{"formula": "BiIn4Se3", "sg": "I4/mmm", "xc": "HISS", "computed band gap [eV]": 0.00}
{"formula": "AlTi3Ag3Co", "sg": "C222", "xc": "OFR2", "remark": "doubtful", "computed band gap [eV]": 0.00}